Computed values

diamond cubic Si [Fd-3m], Au on Si's site next to In on Si's site, in its lowest form at each charge by DFT (r2SCAN) -> relaxation volume (charge -1, Fermi level at the valence band top) 13.9 Å³, relaxation volume (charge -1, Fermi level at the conduction band bottom) 16.7 Å³, slope of the formation energy with tensile biaxial strain in the (001) plane (charge -1, Fermi level at the valence band top, minimum over orientations) -145 meV/%, slope of the formation energy with tensile biaxial strain in the (001) plane (charge -1, Fermi level at the valence band top, maximum over orientations) -86 meV/%, slope of the formation energy with tensile strain under uniaxial stress along [110] (charge -1, Fermi level at the valence band top, minimum over orientations) -149 meV/%, slope of the formation energy with tensile strain under uniaxial stress along [110] (charge -1, Fermi level at the valence band top, maximum over orientations) 12 meV/%
wurtzite GaN [No. 186], Ge-on-Ga substitution adjacent to a Ca-on-Ga substitution, global-minimum configuration found for each charge state by HSEsol (remark: not checked against measurements) -> relaxation volume (charge +1, Fermi level at the valence band top) 9.8 Å³, relaxation volume (charge +1, Fermi level at the conduction band bottom) 15.6 Å³, slope of the formation energy with tensile biaxial strain in the (001) plane (charge +1, Fermi level at the valence band top) -242 meV/%, slope of the formation energy with tensile strain under uniaxial stress along [100] (charge +1, Fermi level at the valence band top, minimum over orientations) -83 meV/%, slope of the formation energy with tensile strain under uniaxial stress along [100] (charge +1, Fermi level at the valence band top, maximum over orientations) -77 meV/%
m-ZrO<sub>2</sub>, Nb-on-Zr substitution adjacent to a Mg-on-Zr substitution, global-minimum configuration found for each charge state by DFT (r2SCAN) (remark: the pair may not be bound; not checked against measurements) -> relaxation volume (charge -3, Fermi level at the valence band top) 5.0 Å³, relaxation volume (charge -3, Fermi level at the conduction band bottom) 4.7 Å³
3C-SiC [No. 216], Ag-on-Si substitution, global-minimum configuration found for each charge state by hybrid DFT (HSE06) (remark: not checked against measurements) -> relaxation volume (charge 0) 8.6 Å³, slope of the formation energy with tensile biaxial strain in the (001) plane (charge 0) -165 meV/%, slope of the formation energy with tensile strain under uniaxial stress along [110] (charge 0) -87 meV/%
monoclinic HfO2 [P21/c], Ba on Hf's site next to interstitial Li, in its lowest form at each charge by DFT (r2SCAN) (remark: not checked against measurements) -> relaxation volume (charge -1, Fermi level at the valence band top) 26.7 Å³, relaxation volume (charge -1, Fermi level at the conduction band bottom) 25.8 Å³, slope of the formation energy with tensile biaxial strain in the (001) plane (charge -1, Fermi level at the valence band top) -393 meV/%, slope of the formation energy with tensile strain under uniaxial stress along [100] (charge -1, Fermi level at the valence band top) -188 meV/%
ordered Hf<sub>0.5</sub>Zr<sub>0.5</sub>O<sub>2</sub> [No. 7], W-on-Hf substitution adjacent to a Si-on-Hf substitution, atomically ordered alloy, global-minimum geometry for each charge state q by DFT (r2SCAN) (remark: not checked against measurements) -> relaxation volume (charge +2, Fermi level at the valence band top) -4.1 Å³, relaxation volume (charge +2, Fermi level at the conduction band bottom) 0.1 Å³, slope of the formation energy with tensile biaxial strain in the (001) plane (charge +2, Fermi level at the valence band top) -49 meV/%, slope of the formation energy with tensile strain under uniaxial stress along [100] (charge +2, Fermi level at the valence band top) -117 meV/%
sapphire (Al<sub>2</sub>O<sub>3</sub>), Zn-on-Al substitution adjacent to a Si-on-Al substitution, global-minimum configuration found for each charge state by DD-r2SCAN (remark: not checked against measurements) -> relaxation volume (charge 0) 1.8 Å³, slope of the formation energy with tensile biaxial strain in the (001) plane (charge 0) -52 meV/%, slope of the formation energy with tensile strain under uniaxial stress along [100] (charge 0) -18 meV/%
wurtzite AlN, Li-on-Al substitution adjacent to a Hf-on-Al substitution, global-minimum configuration found for each charge state by hybrid DFT (HSE06) (remark: not checked against measurements) -> relaxation volume (charge +1, Fermi level at the valence band top) 11.1 Å³, relaxation volume (charge +1, Fermi level at the conduction band bottom) 18.1 Å³, slope of the formation energy with tensile biaxial strain in the (001) plane (charge +1, Fermi level at the valence band top) -222 meV/%, slope of the formation energy with tensile strain under uniaxial stress along [100] (charge +1, Fermi level at the valence band top, minimum over orientations) -80 meV/%, slope of the formation energy with tensile strain under uniaxial stress along [100] (charge +1, Fermi level at the valence band top, maximum over orientations) -76 meV/%
zinc blende InP [No. 216], P antisite on the In site adjacent to a Mg-on-In substitution, global-minimum configuration found for each charge state by hybrid DFT (HSE06) -> relaxation volume (charge +1, Fermi level at the valence band top) -18.0 Å³, relaxation volume (charge +1, Fermi level at the conduction band bottom) -3.8 Å³, slope of the formation energy with tensile biaxial strain in the (001) plane (charge +1, Fermi level at the valence band top, minimum over orientations) 61 meV/%, slope of the formation energy with tensile biaxial strain in the (001) plane (charge +1, Fermi level at the valence band top, maximum over orientations) 78 meV/%, slope of the formation energy with tensile strain under uniaxial stress along [110] (charge +1, Fermi level at the valence band top, minimum over orientations) 26 meV/%, slope of the formation energy with tensile strain under uniaxial stress along [110] (charge +1, Fermi level at the valence band top, maximum over orientations) 39 meV/%
zinc blende GaP [No. 216], Ge interstitial, lowest-energy structure on the migration pathway by DFT (r2SCAN) (remark: a rival form or path lies close; not checked against measurements) -> relaxation volume (charge 0) 26.6 Å³